Relaxed structures from a DFT study of a free-standing (101) film of 6 cation layers cut from rutile (P42/mnm) TiO2; 2×1 cell, with 1 × (O replaced by 2 F) on each face per 50 Å² cell

They can include metastable forms, forms that only their symmetry keeps from distorting, and reference structures, such as a clean host or a free molecule. Many lattices were held, and may come from another functional. Learned potentials proposed many of the starting structures, and made any amorphous part.

A film (4 F, 46 O and 24 Ti atoms), relaxed in r2SCAN+rVV10:
74
Lattice="9.1678 0 0 0 5.4515 0 0 0 29.8" pbc="T T F"
F 0.93 2.694 7.02
F 3.65 1.037 7.979
O 8.167 0.955 7.974
O 7.712 3.691 8.013
O 3.341 3.794 8.015
Ti 9.032 2.478 8.421
Ti 7.084 5.191 8.798
Ti 4.429 2.587 8.891
Ti 2.383 5.089 8.854
O 1.419 1.338 9.422
O 5.947 1.352 9.44
O 0.912 4.106 9.429
O 5.48 4.068 9.482
O 8.277 2.562 10.436
O 3.201 5.304 10.446
O 3.658 2.596 10.485
O 7.782 5.296 10.475
Ti 2.111 1.418 11.123
Ti 6.84 1.511 11.109
Ti 0.018 4.041 11.141
Ti 4.72 4.202 11.249
O 0.882 0.229 11.937
O 1.388 2.97 11.942
O 5.482 0.265 11.962
O 5.989 2.975 11.953
O 3.171 1.445 12.916
O 7.767 1.444 12.911
O 3.696 4.176 12.909
O 8.279 4.159 12.907
Ti 9.111 0.261 13.635
Ti 4.491 0.297 13.684
Ti 2.343 2.981 13.705
Ti 6.944 2.981 13.75
O 0.894 1.831 14.424
O 5.479 1.827 14.417
O 5.977 4.548 14.437
O 1.395 4.555 14.423
O 3.681 0.332 15.408
O 8.267 0.326 15.399
O 7.766 3.047 15.417
O 3.189 3.055 15.394
Ti 0.07 1.861 16.132
Ti 4.653 1.874 16.127
Ti 2.228 4.608 16.143
Ti 6.82 4.688 16.138
O 1.393 0.704 16.913
O 5.973 0.722 16.911
O 0.87 3.437 16.911
O 5.469 3.431 16.938
O 3.679 1.9 17.856
O 8.261 1.921 17.896
O 3.176 4.621 17.884
O 7.763 4.666 17.887
Ti 4.572 3.339 18.637
Ti 9.036 3.488 18.622
Ti 2.405 0.674 18.675
Ti 6.977 0.796 18.775
O 1.368 2.327 19.345
O 5.486 5.005 19.33
O 5.944 2.273 19.426
O 0.903 5.049 19.378
O 7.745 0.741 20.434
O 3.214 0.817 20.35
O 8.224 3.518 20.366
O 3.668 3.559 20.406
Ti 4.711 5.054 20.935
Ti 2.057 2.456 21.006
Ti 0.225 5.182 21.08
Ti 6.887 2.547 21.273
O 1.049 1.125 21.817
F 5.392 1.184 21.828
O 1.278 3.859 21.831
O 5.873 3.938 21.828
F 7.728 2.154 22.78
